Calculated properties

| compound | case | theory | remark | gallium-71 quadrupolar coupling C_Q [MHz] |
|---|---|---|---|---|
| a-InGaZnO$_{4}$ (cooling rate 3 K/ps) | Ga atom (bonded to 5 O; 3.50 Å from the defect) at an O vacancy (charge 0; the missing O was bonded to 1 In, 1 Ga and 1 Zn; nearest metals Ga at 1.5 Å, Zn at 1.8 Å, In at 1.8 Å, In at 3.4 Å and Zn at 3.4 Å) | HSE06 on r2SCAN geometries | such values missed their lab check; a learned potential made the glass | 22.6 |